| Crystal | Case | Method | Remark | per-cell infrared absorption intensity for light polarized normal to the surface [km/mol] |
|---|---|---|---|---|
| α-cristobalite SiO2(101) with 4.9 single silanols per nm² | band of the rock of CH3 bonded to Al (mixed with the motion of the slab's own bonds; 2 modes per cell) at the reacting site after the step O-SiMe3* + AlMe2(OiPr) → O-AlMe(OiPr)* + SiMe4 (earlier: SiMe3(NMe2) binds at O-H and loses NMe2 as HNMe2), 1.6 nm² cell | DFT (PBEsol) | not checked against measurements; the product may have lower forms; less sure, as it couples to atoms that were held | 30 |